Within MACE-MPA-0 (machine-learned potential), ordered AlAs$_{0.5}$P$_{0.5}$ (P$\bar{4}$m2) is found to have an energy of mixing from AlAs and AlP in the F-43m structure of 6.770 meV/atom.

Within HSE, ordered AlAs$_{0.25}$P$_{0.75}$ (P$\bar{4}$3m) (remark: doubtful: it includes the strain energy of another functional's geometry) is found to have an energy of mixing from AlAs and AlP in the F-43m structure of 6.721 meV/atom.